DFT results

Formula, Symmetry, Method, K_0 [GPa]
double perovskite Sr₂MnMoO₆, "P2₁/c, No. 14", r2SCAN, 135